Calculated properties

## monoclinic HfO$_2$($\bar{1}$11) hydroxylated to 2.3 bridged and 2.3 terminal OH groups/nm², Si atom (in C4H12NSi; bonded to 2 H and N, and to O of the surface) of the adsorbed product of the step O-H* + SiH2(NEt2)2 → O-SiH2(NEt2)* + HNEt2, surface coverage 0.76 nm⁻²
r2SCAN ΔSCF on r2SCAN+rVV10 geometries results
remark: not checked against measurements; the product may have lower forms
core-electron binding-energy shift, Si 2p3/2, relative to Si bonded to 2 H and 2 N in SiH2(NEt2)2 gas: 0.05 eV
initial-state part of the Si 2p3/2 shift (relative to Si bonded to 2 H and 2 N in gaseous SiH2(NEt2)2): 1.08 eV
final-state (screening) part of the Si 2p3/2 shift (relative to Si bonded to 2 H and 2 N in gaseous SiH2(NEt2)2): -1.03 eV